We ran r2SCAN+SOC on TaMo (Fd-3m, cubic) and found that its volume is 16.6 Å³/atom. We ran MS1 on A15 Mo3Pt (Pm-3n, cubic) (ε_biax = -2% in the (001) plane) and found that its electronic density of states near the Fermi level (within about 0.2 eV) is 0.950 states/eV per atom, its E(ε) − E(0) is 23.96 meV per atom and its average of the two in-plane principal stresses (tension taken as positive) is -12.95 GPa. When InB2N3 (P63/m) is calculated with evGW0@r2SCAN, the calculated minimum direct energy gap is 3.398 eV. We ran hybrid DFT (HSE06) on SnGe2Te3 (P2_1/m, monoclinic) and found that its calculated band-gap energy is 0.19 eV. When YScTl2Se4 (P-1, triclinic) (chemically ordered, P-1) is calculated with PET-MAD-S 1.6 (machine-learned potential), the polycrystalline transverse sound velocity is 2.030 km s⁻¹ and the θD from elastic constants is 221.4 K. When Li3TaNb2Co3Al3 (Cc, monoclinic) is calculated with DFT (r2SCAN), the ρ is 6.654 g/cm3, the mean NN distance is 2.496 angstrom, the lattice parameter a is 7.390 angstrom, the unit cell dimension b is 12.66 angstrom, the cell parameter along the c axis is 7.337 angstrom and the angle β between the conventional lattice vectors a and c is 110.2 degrees. When V7Ru (I4/mmm, tetragonal) (uniaxial strain ∥ [001]: -3%) is calculated with PET-OMat-S (machine-learned potential), the E(ε) − E(0) is 8.840 meV per atom and the uniaxial normal stress (compression negative) is -7.106 GPa. We ran DFT (r2SCAN) on CsIrS2 (R3m, rhombohedral) and found that its incompressibility is 76 GPa. When HfNb3Mo3Al (R3, rhombohedral) is calculated with DFT (r2SCAN), the volume is 17.1 Å³/atom. We ran BEEF-vdW on NaHSe (sodium hydroselenide) (P2_1/m, monoclinic) and found that its volume is 20.2 Å³/atom. We ran OFR2 on RuCl2F6 (R-3, rhombohedral) and found that its net magnetization is 0.22 μB/atom. When LiBi (P63/mmc) is calculated with MS2 (remark: doubtful: it includes the strain energy of another functional's geometry), the heat of formation is -0.20 eV/atom.